Computed values

Formula & Space group & Functional & ΔH$_{mix}$ relative to HgZnS$_2$ (I-42d) and CdZnS$_2$ (I-42d) [meV/atom] \\
\hline
tetragonal Zn$_2$HgCdS$_4$ & I-4 & LDA & -0.117 \\